Simulation summary

According to r²SCAN on HSE06 geometries, the B_{Ga}-As_{Ga} complex in ZB GaAs (charge +1, spin 1/2, about Cs symmetry, nucleus: As with 1 B at 2.14 Å and 3 Ga at 2.49 Å, 3.43 Å from the atom with the most spin) has a quadrupole coupling eQVzz/h of ⁷⁵As of 33.2 MHz and a net spin on the atom (in its Voronoi cell) of 0.020 electrons.